Bi₄Rh₆Sr (P6̄m2, no. 187) | r2SCAN | calculated density 11.65 g/cc | formation energy with respect to competing phases 62 meV/atom | cohesion energy 4.19 eV per atom | density of states at the Fermi level 0.51 per eV per atom
Ca₂O₆SbSc (C2/m, no. 12) | r²SCANh | mean atomic volume 12 Å^3/atom
Ru₉Ta₅Ti₄ (P3̄m1, no. 164) | PBE | calculated density 12.02 g/cc | formation energy with respect to competing phases 5 meV/atom | cohesion energy 7.32 eV per atom | density of states at the Fermi level 1.05 per eV per atom
β-CoCsO₂ | r²SCAN+U | mean atomic volume 19 Å^3/atom